amorphous SiO2 with 4.1 OH per nm², reaction O-H* + WF6 → O-WF5* + HF at a full inhibitor layer of bis(dimethylamino)dimethylsilane (bound by SiMe2(NMe2)2 + H* → SiC4H12N* + C2H7N; 2.1 per nm²), 1.45 nm² cell, gas at 10 Pa by transition-state theory on optB88-vdW//r2SCAN+rVV10 (remark: not checked against measurements; one patch of a glass that a learned potential made; the slab has a lower form; with estimated vibrations) → Arrhenius activation energy of the reaction from the adsorbed state at 400 °C 1.29 eV, log10(k/s⁻¹) from the adsorbed state at 400 °C 0.9, common logarithm of the rate coefficient for the reverse process (per second) at 400 °C 7.3, log10 of the reaction probability per surface collision at 400 °C -11.4